First-principles data

The (101) surface of La4YIn5 in P4/mmm (11.2 Å film) was studied in vdW-DF3-opt1, where its density of states within about 0.2 eV of the Fermi energy equals 1.116 states/eV per atom.
Within DFT-HSE06, NiFeCaSi2 in I-4m2, no. 119 is found to have a density of states within about 0.2 eV of the Fermi energy of 0.248 states/eV per atom.